Computed values

With r2SCAN meta-GGA, we obtain for Sr2BiSbO6 in Pn-3 a number of 5p electrons per antimony atom in filled states of 1.1, a barycentre of the filled part of the Sb 5p band referenced to the valence band edge E_v of -5.11 eV, a number of 2p electrons per oxygen atom in filled states of 5.2 and a barycentre of the filled part of the O 2p band referenced to the valence band edge E_v of -2.86 eV.
Calculations on RaMn(SO4)2 in C2/m with r2SCAN+U yield a V_zz(S) of -0.66 ×10²¹ V/m², a η_Q(S) of 0.14, a magnitude of the S quadrupole coupling constant of 1.10 MHz and a highest ν_NQR(S) of 0.553 MHz.